Sc on Si's site next to a vacancy of C in 4H-SiC [P63mc] (on the hexagonal site of C and the quasi-cubic site of Si, net spin 0 μB at charge +1 and 1 μB at charge 0) was studied in DD-r2SCAN (remark: such values missed their lab check), where its PL band width W(0 K) for electron capture by the +1 state equals 0.38 eV and its PL band width W(0 K) for hole capture by the 0 state equals 0.40 eV.